Calculated properties

compound & space group & case & method & remark & result \\
\hline
Sc$_3$ZrN$_4$ & Cmmm & oxygen atom occupying a nitrogen lattice site (O$_{\mathrm{N}}$) (next to 4 Sc and 2 Zr), site fraction 1/16 & DFT (LDA) & doubtful: it includes the strain energy of another functional's geometry & substitution energy -2.10 eV \\
Ti2W5C3N4 & P3m1 & O substituting for N (site 3 of 4), 8.33% O & v2-sregTM & - & density of states within about 0.4 eV of the Fermi level 0.365 states/eV per atom \\
D022 TaAl$_3$ & - & palladium atom occupying a tantalum lattice site (Pd$_{\mathrm{Ta}}$), site fraction 1/9 & OFR2 & - & density of states within about 0.4 eV of the Fermi level 0.217 states/eV per atom \\
MgLa$_2$HfO$_6$(11-20) surface & R-3 & thickness t = 8.6 Å & DFT-r2SCAN & doubtful: the reference from which the result counts may be unsound & surface energy 1.22 J/m² \\
ScPd$_4$Au(100) surface & Cmmm & thickness t = 4.0 Å & DFT-r2SCAN & doubtful & work function 4.63 eV \\
CoAs$_2$O$_6$(10-11) surface & P-31m & thickness t = 6.1 Å & DFT-PBEsol & not the ground state & ionization potential 6.04 eV \\
Zr$_6$FeSi$_2$ & P31m & neutral iron on the silicon site (Fe$_{\mathrm{Si}}$), 27-atom supercell, elemental reference states & DFT-r2SCAN & - & formation energy 2.88 eV \\
Ba$_2$CaS$_3$ & Immm & - & DFT-PBEsol & without LO-TO splitting & highest zone-center phonon frequency 227 cm⁻¹ \\
BeZn$_2$Te$_3$(11-20) surface & P3m1 & thickness t = 4.2 Å & TASK & - & ionization potential 5.77 eV \\
CaTlSCl & R3m & 2D form, 2-layer & optB88-vdW & - & hole mass (harmonic mean over directions) 6.748 m_e \\
BeZn$_3$Se$_4$(11-20) surface & R3m & thickness t = 5.8 Å & r2SCAN+rVV10 & - & electron affinity 3.64 eV \\
FrK$_2$F$_3$ & P-3m1 & - & DFT-HSE06 & - & calculated widest gap near the Fermi level 7.065 eV; calculated gap between filled and empty levels 7.065 eV \\